{"compound": "Rh(C2H4)(PF3)2 on Al/Rh-terminated RhAl(110)", "method": "rev-vdW-DF2", "nearest-neighbour Rh_ads–Al_surf distance [Å]": 2.49, "shortest bond between an Rh atom of the adsorbate and an Rh atom of the surface [Å]": 2.96, "nearest-neighbour P_ads–Rh_surf distance [Å]": 2.92, "length of the longest Rh-C bond within the adsorbed species [Å]": 2.31, "d(C–C) in the adsorbate [Å]": 1.39, "length of the longest Rh-P bond within the adsorbed species [Å]": 2.23}